crystal  functional  remark  result
film of R-3m KPrS<sub>2</sub>(0001) on P6<sub>3</sub>/mmc Li<sub>3</sub>P(0001)  r2SCAN+rVV10  -  interfacial work of separation 0.509 J/m²; d<sub>min</sub> (film–substrate) 2.52 Å; dipole potential step across the interface -2.51 eV
film of Im-3m Li(110) on I-42d CuGaTe<sub>2</sub>(110)  r2SCAN+rVV10  this method failed a lab check: work of separation  interfacial work of separation 1.49 J/m²
film of Im-3m V(110) on Pm-3m BaZrO<sub>3</sub>(110), coincidence cell 2  r2SCAN+rVV10  this method failed a lab check: work of separation  interfacial work of separation 2.32 J/m²
film of I-42m Cu<sub>2</sub>CdSiTe<sub>4</sub>(001) on Cmcm SnSe(010)  r2SCAN+rVV10  -  interfacial work of separation 0.500 J/m²; d<sub>min</sub> (film–substrate) 2.61 Å; dipole potential step across the interface 0.245 eV